Calculated properties

PBEsol predicts that LaIrRhPt3 in Imma has a lowest optical-branch frequency at the BZ center (negative for an imaginary mode) of 42.13 1/cm. PET-OMat-S (machine-learned potential) predicts that AlCoSe3 in Cmc2_1 has a lowest optical-branch frequency at the BZ center (negative for an imaginary mode) of 62.99 1/cm. MACE-MPA-0 (machine-learned potential) predicts that Ag2Sb2MnTe6 in C2/m has a lowest optical-branch frequency at the BZ center (negative for an imaginary mode) of 36.23 1/cm. MACE-MPA-0 (machine-learned potential) predicts that In5N3As2 in R3m has a lowest optical-branch frequency at the BZ center (negative for an imaginary mode) of 28.81 1/cm.